At the r²SCAN level, the (0001) surface of Hf6Al7 (R-3m) shows a surface energy of 1.73 J m-2. According to r2SCAN+D4, the (010) surface of orthorhombic Ag5Pt2H4 (Cmmm) has a surface energy of 0.22 J m-2. According to r2SCAN+rVV10, the (11-1) surface of monoclinic SnZn3Cs2Te6 (C2/c) has a surface energy of 0.31 J m-2. According to r²SCAN, the (20-1) surface of monoclinic Hf3RbCs2Ge3SbO16 (Cm) has a surface energy of 0.79 J m-2. According to r²SCAN, the (010) surface of Fe2Sn3Sb (Fmm2) has a surface energy of 0.63 J m-2. At the r²SCAN level, the (20-1) surface of Pr2Co2Al (C2/c) shows a surface energy of 1.10 J m-2. According to r²SCAN, the (10-16) surface of Mn3Bi2Sb (P63/mmc) has a surface energy of 0.63 J m-2. According to r²SCAN, the (041) surface of monoclinic MgBa2O3 (C2/c) has a surface energy of 0.73 J m-2. According to r2SCAN+rVV10, the (100) surface of tetragonal Pd5GeSb (P4/mmm) has a surface energy of 1.56 J m-2. At the r²SCAN level, the (11-1) surface of monoclinic BeMnB3 (Cm) (no spin) shows a surface energy of 2.35 J m-2. At the r2SCAN+rVV10 level, the (010) surface of Ga2Te5 (Pnnm) shows a surface energy of 0.24 J m-2. At the r²SCAN level, the (001) surface of tetragonal ZrHfScN3 (I4mm) shows a surface energy of 1.52 J m-2.